Calculated properties

formula  system  theory  remark  quadrupole coupling C_Q of ¹⁷O [MHz]
InGaZnO4 in a low-density amorphous state at 4.75 g/cm³  O atom (bonded to 2 In and 1 Ga; 2.76 Å from the defect) at an O vacancy holding one H (charge -1; as H on metal; the missing O was bonded to 2 In and 1 Ga; nearest metals Ga at 1.7 Å, In at 1.9 Å, Ga at 3.3 Å, Zn at 3.6 Å and In at 3.7 Å)  LAK on r2SCAN geometries  such values missed their lab check; a learned potential made the glass; it may ionize in a larger cell; metals trap two of the electrons, and in HSE06 such forms are almost never as stable as charge +1  4.78